V [Im-3m], Bi substituting for V, 1 in 32
functional: PET-OMAD-S (machine-learned potential)
substitutional energy: 0.58 eV